Calculated properties

Compound, Case, Theory, Remark, Result
amorphous SiO2 surface with an OH density of 4.1 nm⁻², "pivalic acid adsorbed, 1.45 nm² cell", r²SCAN+rVV10, one patch of a glass that a learned potential made; the slab has a lower form, "dipole moment change per cell upon adsorption (positive end outward = positive) -0.07 e Å; zero-point energy correction to the adsorption energy 0.08 eV; harmonic entropy change of adsorption, ΔS_ads(250 °C, 1 bar) -201 J/(mol K)"
Ca-Ta co-doped wurtzite GaN with 4.17% Ca and 2.08% Ta on the cation sites, "stress-free, one quasi-random Ga45Ca2TaN48 cell, single domain", r2SCAN, not checked against measurements, "piezoelectric coefficient e33 0.80 C/m²; piezoelectric coefficient e31 -0.40 C/m²; piezoelectric coefficient e15 -0.28 C/m²; e31,f -0.63 C/m²"
rutile TiO2 supercell (8 formula units) containing 1 interstitial H plus 1 Al substituting for Ti, "lowest arrangement found, (110) film at 0% biaxial strain, space group P1, the ideal rutile cell's axes a ≤ b", PBEsol, not checked against measurements; undoped rutile TiO2 comes out much too soft; includes local shifts around the defects, mean polar off-centring of titanium along the a axis 0.046 Å; avg. Ti polar shift ∥ b 0.004 Å; mean polar off-centring of titanium along the c axis 0.053 Å
In2O3 (Ia-3) with H on 4.17% of the O sites (1.9×10²¹ cm⁻³), "periodic array of neutral dopants, at the undoped r2SCAN lattice, no spin-orbit coupling", LAK on r²SCAN geometries, not checked against measurements; the Fermi level is uncertain, Fermi energy EF above the conduction-band minimum (CBM) 1.201 eV
gas-phase reaction GeCl3(NMe2) → GeCl2(NMe2) + Cl, -, ωB97M(2)//PBE0-D3(BJ), -, bond dissociation enthalpy at 298 K 375.1 kJ mol⁻¹
one P atom filling a monovacancy 3.0 Å beneath the Ru(10-10) surface, -, rev-vdW-DF2, -, perpendicular height of phosphorus measured from the outermost atoms of the clean surface -3.15 Å; off-site displacement of P 0.15 Å; shortest d(P–Ru) 2.58 Å; QTAIM charge of P -0.22 e; maximum host-atom displacement Δr_max 0.05 Å
conversion of adsorbed Co(CH3)Cl and adsorbed hydrogen into adsorbed CoCl and adsorbed CH4 on Al/Co-terminated CoAl(110), -, optB88-vdW//rev-vdW-DF2, "the same calculation in rev-vdW-DF2 missed its lab check; the saddle is only one stage's, and another may be higher; DFT didn't follow the whole path", Ea relative to separately adsorbed reactants 0.55 eV
Ir(CH2CHCH2)(CO)3* → Ir(CH2CCH2)(CO)3* + H* on Ir(211), -, rev-vdW-DF2, it probably has a faster way to split, "transition-state C–H bond length for the bond being broken 1.44 Å; imaginary frequency of the transition state (magnitude, rigid slab) 602 cm^-1; Bader charge on the adsorbate in the transition state (net) -0.35 e; zero-point energy contribution to the forward activation barrier -0.08 eV"